Simulation summary

Task: estimate the r²SCAN result for HfRhIn (Cmcm).
Answer: ħω_p 3.06 eV, rms electron group velocity at E_F 4.82 ×10⁵ m/s, ρ_0λ product 27.3 ×10⁻¹⁶ Ω m², minimum unscreened plasma frequency 2.80 eV, Drude plasma energy (maximum over directions) 3.26 eV and resistivity × MFP along the best axis 23.4 ×10⁻¹⁶ Ω m²